Calculations on La₄BiSb [I4mm] with r2SCAN (remark: doubtful: it includes the strain energy of another functional's geometry) yield an E_f of -0.99 eV per atom.

With revPBE+D3(BJ), we obtain for Al₅PSb₂As₂ [Cm] a theoretical band gap Eg of 0.93 eV.

When bulk HfO2 (monoclinic, P21/c) is measured, the band gap is 5.7 eV. Calculations on the (100) surface of HfO2 [P42/nmc] (7.2 Å film) with PBE+rVV10L yield a theoretical band gap Eg of 3.67 eV.

Experiment gives VC (Fm-3m) a mean surface energy of 1.35 J/m². With PET-OMat-S (machine-learned potential), we obtain for the (001) surface of B1 vanadium(IV) carbide (10.3 Å film) a surface energy γ of 1.01 J m⁻².

With PBEsol, we obtain for MgZnHf₄N₆I₂ [I4/mmm] a cell volume per atom of 14.7 A^3/atom.

Calculations on a nanosheet of ordered As₂S₁.₅Se₁.₅ [Cm] (1 layer) with HSE06@PBE yield an EA of 4.20 eV.

In experiments on CdF2 (Fm-3m), the ionisation energy is 11.7 eV (photoemission threshold, Ar-sputtered and annealed surface, UPS). Calculations on the (111) surface of fluorite cadmium difluoride (15.6 Å film) with r2SCAN yield an E_vac − E_VBM of 8.59 eV.

Calculations on the (110) surface of diamond (carbon) (8.8 Å film, hydrogen-capped) with rSCAN yield an EA of 0.73 eV.